First-principles data

With HSE06 (partly with r²SCAN force constants) + T-matrix and Boltzmann transport, we obtain for a beryllium dopant on a carbon site in 3C-SiC (charge +4, Be relaxed off the site, like an interstitial beside a vacancy, no free-carrier scattering, 1e20 defects/cm³) (remark: the same calculation in r2SCAN missed its lab check on dopants that give free carriers; the defect's scattering is probably a little low; may not be converged in the phonon mesh; from a small supercell, whose images affect the defect strongly) a lattice thermal conductivity suppression (1 − κ<sub>L</sub>/κ<sub>L</sub>,0) at 300 K of 57 % and an increase in thermal resistivity at 300 K of 2.5 m K/kW.